1. Mg2Ag5Sn2 (space group Amm2, no. 38): r²SCAN states at Fermi level with spin-orbit coupling 0.32 per eV per atom
2. elpasolite caesium sodium bismuth chloride: r2SCAN+rVV10 bulk modulus 24 GPa
3. Pr5Tl3 (space group I4/mcm): r²SCAN (remark: elastically unstable) density 8.57 g/cm³
4. Ca3MgSc3Te8 (space group R-3m, no. 166): r2SCAN+rVV10 volume 29.6 Å³ per atom